Calculated properties

When threefold-coordinated oxygen vacancy adjacent to Mg in HfO<sub>2</sub> at Δμ(O) = −2 eV is calculated with r2SCAN (Freysoldt), the effective correlation energy U is 0.739 eV and the binding energy E<sub>b</sub> is 1.77 eV.